First-principles data

Q: What does transition-state theory on rev-vdW-DF2//r²SCAN+rVV10 give for the reaction Ru(EtCp)2 → C14H17Ru* + H* (by C-H scission; Ru(EtCp)2 = bis(ethylcyclopentadienyl)ruthenium) at a full inhibitor layer of butanethiol (bound by BuSH → C4H9* + S* + ½ H2; 2.7 per nm²), less one molecule per cell, on clean W(110) surface (A = 1.48 nm², P = 10 Pa) (remark: not checked against measurements; with estimated vibrations)?
A: The activation energy for reaction out of the adsorbed state from the Arrhenius equation at 250 °C is 1.02 eV, the log10(k/s⁻¹) from the adsorbed state at 250 °C is 3.2 and the log10 of the reactive sticking coefficient at 250 °C is -0.1.

Task: estimate the transition-state theory on ωB97M-V//r²SCAN+rVV10 result for the reaction [C4H10O2Si]H* + HfCl4 → [C4H10O2Si]HfCl3* + HCl at a full inhibitor layer of butyltrihydroxysilane (bound by Si(nBu)(OH)3 + H* → SiC4H11O2* + H2O; 2.8 per nm²) on non-crystalline SiO<sub>2</sub> with 4.1 surface OH groups per square nanometer (A = 1.45 nm², P = 10 Pa) (remark: not checked against measurements; one patch of a glass that a learned potential made; the slab has a lower form; with estimated vibrations).
Answer: activation energy for reaction out of the adsorbed state from the Arrhenius equation at 250 °C 0.93 eV, log10(k/s⁻¹) from the adsorbed state at 250 °C 4.1, log10(k_−1/s⁻¹) for the reverse step at 250 °C 11.5, Arrhenius-form activation energy for release of the gaseous product from the surface at 250 °C 0.28 eV, log10 of the rate coefficient for desorption of the gaseous product in s⁻¹ at 250 °C 12.9 and log10 of the reactive sticking coefficient at 250 °C 0.0

Q: What does transition-state theory on r²SCAN+rVV10 give for the reaction [C4H9O3P]H* + Hf(NMe2)4 → [C4H9O3P]Hf(NMe2)3* + HNMe2 (Hf(NMe2)4 = tetrakis(dimethylamido)hafnium) at a full inhibitor layer of butylphosphonic acid (bound by BuPO3H2 → PC4H10O3* + ½ H2; 5.4 per nm²), less one molecule per cell, on clean Cu(111) surface (A = 1.48 nm², P = 10 Pa) (remark: not checked against measurements; the reference layer relaxed to a lower form; with estimated vibrations)?
A: The activation energy for reaction out of the adsorbed state from the Arrhenius equation at 250 °C is 1.14 eV, the log10 of the prefactor of the reaction from the adsorbed state in s⁻¹ at 250 °C is 9.9, the log10(k/s⁻¹) from the adsorbed state at 250 °C is -1.0, the log10(k_−1/s⁻¹) for the reverse step at 250 °C is 12.1 and the log10 of the reactive sticking coefficient at 250 °C is -15.9.

Task: estimate the transition-state theory on r²SCAN+rVV10 result for the reaction O-H* + HfCl4 → O-HfCl3* + HCl at a full inhibitor layer of (dimethylamino)trimethylsilane (bound by SiMe3(NMe2) + H* → SiC3H9* + C2H7N; 2.7 per nm²) on non-crystalline Al<sub>2</sub>O<sub>3</sub> with 7.2 surface OH groups per square nanometer (A = 1.11 nm², P = 10 Pa) (remark: not checked against measurements; one patch of a glass that a learned potential made; the slab has a lower form; with estimated vibrations).
Answer: activation energy for reaction out of the adsorbed state from the Arrhenius equation at 250 °C 0.72 eV, log10 of the prefactor of the reaction from the adsorbed state in s⁻¹ at 250 °C 13.1, log10(k/s⁻¹) from the adsorbed state at 250 °C 6.1, log10(k_−1/s⁻¹) for the reverse step at 250 °C 10.2 and log10 of the reactive sticking coefficient at 250 °C -5.1

Q: What does transition-state theory on ωB97M-V//r²SCAN+rVV10 give for the reaction [C2H3O2]* + Ru(PhEt)(Et-chd) → [C2H3O2]Ru(PhEt)* + Et-chd (Ru(PhEt)(Et-chd) = (1-ethyl-1,4-cyclohexadiene)(ethylbenzene)ruthenium) at a full inhibitor layer of acetic acid (bound by AcOH + NH2* → C2H3O2* + NH3; 4.3 per nm²) on amorphous Si<sub>3</sub>N<sub>4</sub>, surface groups: 4.3 NH<sub>2</sub>/nm² + 4.3 NH/nm² (A = 1.16 nm², P = 10 Pa) (remark: not checked against measurements; crowded by its periodic images; from a constrained structure, not a true saddle; its edge-sharing tetrahedra may be unusually reactive; one patch of a glass that a learned potential made; the products lie above the transition state; the slab has a lower form; with estimated vibrations)?
A: The activation energy for reaction out of the adsorbed state from the Arrhenius equation at 250 °C is 2.66 eV and the log10(k/s⁻¹) from the adsorbed state at 250 °C is -10.2.

Task: estimate the transition-state theory on optB88-vdW//r²SCAN+rVV10 result for the reaction Si(nPr)Cl3 → SiC3H7Cl* + Cl* + Cl* (in which further bonds part too; Si(nPr)Cl3 = trichloro(propyl)silane) on clean Ru(0001) surface (A = 1.01 nm², P = 10 Pa) (remark: r2SCAN+rVV10 missed its lab check on sticking probabilities).
Answer: activation energy for reaction out of the adsorbed state from the Arrhenius equation at 250 °C 0.43 eV, log10(k/s⁻¹) from the adsorbed state at 250 °C 8.3 and log10 of the reactive sticking coefficient at 250 °C -1.3

Task: estimate the transition-state theory on rev-vdW-DF2//r²SCAN+rVV10 result for the reaction [C4H9O3P]H* + MoF6 → [C4H9O3P]MoF5* + HF at a full inhibitor layer of butylphosphonic acid (bound by BuPO3H2 → PC4H10O3* + ½ H2; 5.6 per nm²) on clean (100)-oriented TiN surface (A = 1.78 nm², P = 10 Pa) (remark: not checked against measurements; from a constrained structure, not a true saddle; its electronic state is in doubt; the adsorbed precursor is ionized, so this holds only at about one per cell; with estimated vibrations).
Answer: activation energy for reaction out of the adsorbed state from the Arrhenius equation at 400 °C 4.45 eV and log10(k/s⁻¹) from the adsorbed state at 400 °C -22.5

Task: estimate the transition-state theory on optB88-vdW//r²SCAN+rVV10 result for the reaction C2H5O* + H2 → EtOH + H* at a full inhibitor layer of ethanol (bound by EtOH + OH* → C2H5O* + H2O; 5.9 per nm²) on non-crystalline HfO<sub>2</sub> with 6.7 surface OH groups per square nanometer (A = 1.19 nm², P = 10 Pa) (remark: r2SCAN+rVV10 missed its lab check on layers' densities and losses; one patch of a glass that a learned potential made; the reference surface relaxed to a lower form).
Answer: activation energy for reaction out of the adsorbed state from the Arrhenius equation at 250 °C 1.22 eV, log10(k/s⁻¹) from the adsorbed state at 250 °C -0.1, log10(k_−1/s⁻¹) for the reverse step at 250 °C 12.4, Arrhenius-form activation energy for release of the gaseous product from the surface at 250 °C 0.63 eV, log10 of the rate coefficient for desorption of the gaseous product in s⁻¹ at 250 °C 11.2 and log10 of the reactive sticking coefficient at 250 °C -15.0